amorphous InGaZnO₄ with a low mass density of 5.53 g cm⁻³, O atom (neighbours Ga at 1.83 Å (which has 4 O), In at 2.07 Å (5 O), In at 2.27 Å (5 O); 2.6 Å from the defect) at interstitial H (charge -1; as H on metal; nearest metals In at 1.9 Å, In at 2.0 Å, In at 3.6 Å, In at 3.7 Å and In at 3.7 Å); r²SCAN (remark: not checked against measurements; a learned potential made the glass; usually not the lowest form at this charge; without the cell's charged background, about 0.2 eV higher per unit of positive charge; with the core hole its sign may differ); initial-state contribution to the O 1s binding energy shift from the average over O atoms in the defect-free film -0.47 eV; ΔE_B(O 1s, initial state) with respect to the same site in the defect-free cell -0.79 eV
In-Ga-Zn oxide (amorphous, 1:3:6 metal atomic ratio), O atom (bonded to 1 In and 3 Zn; 3.62 Å from the defect) at interstitial H (charge -1; as a hydroxyl; nearest metals Zn at 2.4 Å, Zn at 2.4 Å, Zn at 2.6 Å, Zn at 2.7 Å and In at 2.7 Å); r²SCAN (remark: not checked against measurements; a learned potential made the glass; it may ionize in a larger cell; metals trap two of the electrons, and in HSE06 such forms are almost never as stable as charge +1; without the cell's charged background, about 0.2 eV higher per unit of positive charge; with the core hole its sign may differ); initial-state contribution to the O 1s binding energy shift from the average over O atoms in the defect-free film 0.03 eV; ΔE_B(O 1s, initial state) with respect to the same site in the defect-free cell -0.44 eV